Simulation summary

[a collision-limit estimate on PBE0-D3(BJ)] gas-phase reaction YCl2(OMe) → YCl2 + OMe (remark: not checked against measurements): log10 k∞ (s⁻¹), upper bound, 200 °C = -34.4, log10 k∞ (s⁻¹), upper bound, 300 °C = -25.3, log10 k∞ (s⁻¹), upper bound, 400 °C = -18.9
[a collision-limit estimate on CCSD(T)//PBE0-D3(BJ)] gas-phase reaction BiH2Ph → BiH2 + Ph (remark: not checked against measurements): log10 k∞ (s⁻¹), upper bound, 200 °C = -9.2, log10 k∞ (s⁻¹), upper bound, 300 °C = -4.5, log10 k∞ (s⁻¹), upper bound, 400 °C = -1.2
[a collision-limit estimate on ωB97M-V//PBE0-D3(BJ)] gas-phase reaction [CoBr2]2 → 2 CoBr2 (remark: not checked against measurements; spin-contaminated; a ground state's spin is unsure): log10 k∞ (s⁻¹), upper bound, 200 °C = 4.0, log10 k∞ (s⁻¹), upper bound, 300 °C = 6.4, log10 k∞ (s⁻¹), upper bound, 400 °C = 8.1
[a collision-limit estimate on ωB97M(2)//PBE0-D3(BJ)] gas-phase reaction SiMe2(NH2)2 → SiMe2(NH2) + NH2 (remark: not checked against measurements): log10 k∞ (s⁻¹), upper bound, 200 °C = -32.5, log10 k∞ (s⁻¹), upper bound, 300 °C = -23.6, log10 k∞ (s⁻¹), upper bound, 400 °C = -17.4
[a collision-limit estimate on PBE0-D3(BJ)] gas-phase reaction MoCl4(thf)2 → MoCl4(thf) + THF, thf: tetrahydrofuran (remark: not checked against measurements; at the collision or kT/h limit): log10 k∞ (s⁻¹), upper bound, 200 °C = 13.0
[a collision-limit estimate on r2SCAN-D4//PBE0-D3(BJ)] the gas-phase reaction [FeCl3]2 → 2 FeCl3 (remark: not checked against measurements; a ground state's spin is unsure): log10 k∞ (s⁻¹), upper bound, 200 °C = 3.0, log10 k∞ (s⁻¹), upper bound, 300 °C = 6.0, log10 k∞ (s⁻¹), upper bound, 400 °C = 8.1
[a collision-limit estimate on ωB97M-V//PBE0-D3(BJ)] gas-phase reaction Fe(CO)4(py) → Fe(CO)4 + pyridine, py: pyridine (remark: not checked against measurements; unsure, as CCSD(T) disagrees; a ground state's spin is unsure): log10 k∞ (s⁻¹), upper bound, 200 °C = 8.5, log10 k∞ (s⁻¹), upper bound, 300 °C = 10.5, log10 k∞ (s⁻¹), upper bound, 400 °C = 11.9
[a collision-limit estimate on ωB97M-V//PBE0-D3(BJ)] gas-phase reaction SnMe3(OAc) → SnMe3 + OAc (remark: not checked against measurements): log10 k∞ (s⁻¹), upper bound, 200 °C = -25.9, log10 k∞ (s⁻¹), upper bound, 300 °C = -18.0, log10 k∞ (s⁻¹), upper bound, 400 °C = -12.4
[a collision-limit estimate on r2SCAN-D4//PBE0-D3(BJ)] gas-phase reaction GaEt3(OH2) → GaEt3 + H2O (remark: not checked against measurements): log10 k∞ (s⁻¹), upper bound, 200 °C = 12.4, log10 k∞ (s⁻¹), upper bound, 300 °C = 13.0
[a collision-limit estimate on r2SCAN-D4//PBE0-D3(BJ)] gas-phase reaction HfCp2Me2 → HfCpMe2 + Cp (remark: not checked against measurements): log10 k∞ (s⁻¹), upper bound, 200 °C = -23.4, log10 k∞ (s⁻¹), upper bound, 300 °C = -15.6, log10 k∞ (s⁻¹), upper bound, 400 °C = -10.1
[a collision-limit estimate on ωB97M-V//PBE0-D3(BJ)] gas-phase reaction [Sr(acac)2]2 → 2 Sr(acac)2, acac: acetylacetonato (remark: not checked against measurements): log10 k∞ (s⁻¹), upper bound, 200 °C = -0.4, log10 k∞ (s⁻¹), upper bound, 300 °C = 3.0, log10 k∞ (s⁻¹), upper bound, 400 °C = 5.4
[a collision-limit estimate on ωB97M-V//PBE0-D3(BJ)] gas-phase reaction SnH3(nPr) → SnH3 + nPr (remark: not checked against measurements): log10 k∞ (s⁻¹), upper bound, 200 °C = -11.0, log10 k∞ (s⁻¹), upper bound, 300 °C = -5.7, log10 k∞ (s⁻¹), upper bound, 400 °C = -2.1